tetragonal AuInSn<sub>2</sub> (No. 99) was studied in r²SCAN, where its volume equals 23.9 Å³/atom.

monoclinic Y<sub>2</sub>C<sub>3</sub>N<sub>6</sub> (No. 12) was studied in HSE06, where its lowest optical phonon at the zone centre (negative if imaginary) equals 109.7 cm⁻¹.

Within r²SCAN+SOC, orthorhombic Li<sub>2</sub>SrGeSe<sub>2</sub>S<sub>2</sub> (No. 42) is found to have a formation energy of -1.38 eV/atom.

Within LAK, tetragonal TiAgAl<sub>2</sub> (No. 99) is found to have a computed band gap of 0.00 eV.

cubic ScCu<sub>4</sub>Ga (No. 216) was studied in HSE06, where its formation energy equals -0.29 eV/atom.

Within LAK, orthorhombic CdPbPAs (No. 24) is found to have a computed band gap of 0.00 eV.

SrFeIrSe6 (P312) was studied in r²SCAN (remark: doubtful; without LO-TO splitting), where its highest zone-center phonon frequency equals 215 cm-1.

orthorhombic K<sub>2</sub>CaH<sub>3</sub>F (No. 71) (+1% (001) biaxial strain) was studied in PBEsol+D4, where its lowest optical phonon at the zone centre (negative if imaginary) equals 68.48 cm⁻¹.

orthorhombic Hf<sub>3</sub>TiC<sub>2</sub>N<sub>2</sub> (No. 25) was studied in GGA-PBEsol, where its density of states within about 0.2 eV of the Fermi level equals 0.222 states/eV per atom, its shear modulus (Hill average) equals 195.1 GPa, its Young's modulus (Hill average) equals 469.1 GPa, its Poisson's ratio (Hill average) equals 0.202, its longitudinal speed of sound in a polycrystal equals 6.707 km/s and its transverse speed of sound in a polycrystal equals 4.098 km/s.

Within HSE06, Y4N2Br5Cl (Cm) is found to have a formation energy of -2.13 eV/atom.

Within r²SCAN, monoclinic NaLiZnSnSe<sub>4</sub> (No. 7) (using the NaLiZnGeSe<sub>4</sub> cell parameters) is found to have a static dielectric constant of 7.6.

Within HSE06, chalcopyrite copper indium disulfide (+3% (001) biaxial strain) is found to have a lattice constant a of 5.717 Å, a lattice constant c of 10.76 Å, a density of 4.580 g/cm³, a mean distance to the nearest neighbour of 2.399 Å, a shortest distance from Cu to its first shell of neighbours of 2.369 Å and a longest distance from Cu to its first shell of neighbours of 2.369 Å. Experiment gives unstrained CuInS2 (I-42d) a = 5.523, c = 11.12 Å. Experiment gives unstrained CuInS2 (chalcopyrite, I-42d) a density of 4.75 g/cm³.

Within r²SCAN, tetragonal VRu<sub>2</sub>Zn (No. 123) (uniaxially strained by -0.5% along [110]) (remark: without LO-TO splitting) is found to have a highest zone-center phonon frequency of 272 cm-1.

tetragonal Ti<sub>8</sub>Mo<sub>2</sub>NiPd (No. 139) was studied in LDA, where its computed band gap equals 0.00 eV.

orthorhombic ordered Hf<sub>2</sub>Se<sub>0.5</sub>S<sub>0.5</sub> (No. 38) was studied in AM05, where its density of states within about 0.4 eV of the Fermi level equals 0.458 states/eV per atom.

rhombohedral ordered In<sub>0.5</sub>Ga<sub>0.5</sub>S (No. 160) was studied in HSE12, where its computed band gap equals 2.32 eV.